DFT results

With r²SCAN, we obtain for cleavage along the (210) plane of TiC (titanium carbide) in Fm-3m, cubic (cleaved between atomic layers 0.97 Å apart, each surface terminated by both Ti and C) a traction (at a rigid opening of 1.05 Å) of 34.2 GPa, a traction (at a rigid opening of 1.4 Å) of 24.3 GPa, a traction (at a rigid opening of 1.9 Å) of 13.5 GPa, a traction (at a rigid opening of 2.6 Å) of 5.31 GPa and a traction (at a rigid opening of 3.6 Å) of 1.26 GPa.

Calculations on cleavage along the (001) plane of Cu-Al compound CuAl2 in I4/mcm, tetragonal (C16, cut across a 1.20 Å interlayer gap, leaving one Cu-terminated face and one Al-terminated face) with r²SCAN yield a traction (at a rigid opening of 0.15 Å) of 10.6 GPa, a traction (at a rigid opening of 0.3 Å) of 16.3 GPa, a traction (at a rigid opening of 0.45 Å) of 18.7 GPa, a traction (at a rigid opening of 0.52 Å) of 19.0 GPa, a traction (at a rigid opening of 0.6 Å) of 18.7 GPa and a traction (at a rigid opening of 0.8 Å) of 16.9 GPa.